Calculated properties

We ran LAK on r2SCAN geometries on an O atom (bonded to 2 Ga and 1 Zn; 2.49 Å from the defect) at interstitial H (charge -1; as a hydroxyl; nearest metals Ga at 2.3 Å, Zn at 2.5 Å, Ga at 2.7 Å, Zn at 2.8 Å and Ga at 2.9 Å) in amorphous Ga-Zn-O with Ga:Zn = 2:1 (remark: such values missed their lab check; a learned potential made the glass; metals trap two of the electrons) and found that its quadrupole coupling C_Q of ¹⁷O is 5.82 MHz.